First-principles data

HISS + one-dimensional multiphonon theory with HSE06 coupling run on low quartz (silica), Li interstitial (Liᵢ), net spin 0 μB at charge +1 and 1 μB at charge 0 (remark: one charge is never the lowest (negative U); from an extrapolated curve; other routes probably dominate; such values missed their lab check badly, and real capture can be far faster) finished: direct multiphonon electron capture cross-section at 300 K, charge state +1 = 1.3e-19 cm²
CCSD(T)//PBE0-D3(BJ) run on gas-phase reaction LaCp2(OiPr) → LaCp2 + OiPr (remark: not checked against measurements; a large T1 diagnostic) finished: bond dissociation energy at 298 K (as an enthalpy) = 486.1 kJ/mol
B3LYP-D4/C-PCM run on the first intermediate in the aqueous cleavage of the Si-N bond of SiF3-N(SiH3)2 (a cluster model of silicon nitride) by HF with H3PO4, 3 further explicit waters, etchant at 1 mol/L, its parts already together, associative path; at this point: adduct finished: r(Si–N_leaving) = 1.729 angstrom
HSE06 run on Si(001) with an overlayer of Si₃N₄, Si atom (bonded to 2 N at 1.68 to 1.71 Å and 1 Si at 2.33 Å; 1.7 Å from the defect's centre; 1.1 Å into the Si from the interface) at an N dangling bond (backed by two Si) (charge +1; 0.7 Å into the Si from the interface) in a stack (remark: one small model of the interface) finished: IAO partial charge on Si in the ground state = 1.08 e